First-principles data

Compound & Space group & Case & Method & Remark & Result \\
\hline
cubic tantalum carbide (TaC) & Fm-3m & Na dissolved, chemical-potential range limited by precipitation of the pure elements or by vacancies forming spontaneously, without other compounds as competing phases & optB86b-vdW on r²SCAN geometries & the same calculation in r2SCAN missed its lab check & activation energy for Ta-vacancy-mediated diffusion at equilibrium under Ta-rich conditions, referenced to the most stable site 8.58 eV; Q (V_Ta mechanism, equilibrium, C-rich, from the most stable site) 7.99 eV \\
hexagonal tantalum nitride (TaN) & P-6m2 & Cd dissolved, chemical-potential range limited by precipitation of the pure elements or by vacancies forming spontaneously, without other compounds as competing phases & PBEsol on r²SCAN geometries & the same calculation in r2SCAN missed its lab check; a structure wasn't relaxed in its final electronic state & activation energy for Ta-vacancy-mediated diffusion at equilibrium under Ta-rich conditions, referenced to the most stable site 6.55 eV; Q (V_Ta mechanism, equilibrium, N-rich, from the most stable site) 3.88 eV \\
trigonal tantalum nitride (Ta2N) & P-31m & Fe dissolved, chemical-potential range limited by precipitation of the pure elements or by vacancies forming spontaneously, without other compounds as competing phases & RPBE on r²SCAN geometries & the same calculation in r2SCAN missed its lab check & activation energy for Ta-vacancy-mediated diffusion at equilibrium under Ta-rich conditions, referenced to the most stable site 4.97 eV; Q (V_Ta mechanism, equilibrium, N-rich, from the most stable site) 3.80 eV \\